Within r2SCAN with the RPA's correction, a neutral Va_Be center in chalcopyrite BeSnP₂ is found to have a RPA-corrected beryllium vacancy formation energy of 3.94 eV.

Ta2Pd9Ag (P4/mmm) was studied in r2SCAN, where its net spin moment equals 0.00 μB per atom.

Within r2SCAN, the (010) surface of Hf5ZrN5 (C2/m) is found to have a work function φ of 2.73 eV.

Within HSEsol, Cu₁₂Nb₄Te₁₅Se (R3m, no. 160) is found to have an atomic volume of 25.6 Å³/atom.

Within the study of a defect (r2SCAN, against HSE06's band edges), a Sbᵢ center in ZrSi₂O₆ (C2/c, no. 15) is found to have a defect formation energy E_f (EF at midgap, most favorable chemical potentials) of 3.31 eV and an interstitial formation energy at mid-gap (elemental reference) of 3.31 eV.

Within r2SCAN, perovskite SrTaO2N (I4/mcm) is found to have an atomic volume of 12.9 Å³/atom.

zinc-blende gallium(III) antimonide was studied in G0W0@r2SCAN (with r2SCAN's spin-orbit coupling added), where its calculated Eg^dir (G0W0+SOC) equals 0.70 eV and its calculated direct QP gap minus fundamental QP gap (G_0W_0, SOC included) equals 0.00 eV.

Within r2SCAN+rVV10, a neutral Ag vacancy in AgHg2InTe4 (I-42m) is found to have a change in total cell magnetization due to one vacancy of 0.00 μB.